First-principles data

Q: What does r²SCAN molecular dynamics give for one impact of a neutral 50 eV Ar atom on hydroxylated monoclinic HfO2(-111) with 2.3 singly coordinated and 2.3 bridging OH per nm², after OH-for-Cl exchange at 3.1 per nm² (normally incident, aim offset 0.1 Å from the highest Hf atom, line passing O (at the top) at 1.87 Å and Hf (1.0 Å below the top) at 0.10 Å, slab 0 K, depth origin at the host's highest atom, increasing downward, negative above) (remark: the pseudopotentials make the closest collision's repulsion too high; the total energy wasn't well conserved; one trajectory, not a mean)?
A: The gain in potential energy (at 416.9 fs) is 12.40 eV.

Q: What does r²SCAN molecular dynamics give for one impact of a neutral 50 eV Ar atom on a-SiO2 with 1.4 free OH/nm² (incident 75° off normal, on a line 1.09 Å from O 0.7 Å below the top and 0.87 Å from Si 1.7 Å below the top, slab at 0 K, depth measured down from the highest host atom, negative above it) (remark: the total energy wasn't well conserved; one trajectory, not a mean; a learned potential made the glass)?
A: The gain in potential energy (at 0.8 fs) is -0.01 eV, the gain in potential energy (at 5 fs) is -0.01 eV, the gain in potential energy (at 9.2 fs) is -0.02 eV, the gain in potential energy (at 13.4 fs) is -0.03 eV, the gain in potential energy (at 17.6 fs) is -0.04 eV and the gain in potential energy (at 21.7 fs) is -0.04 eV.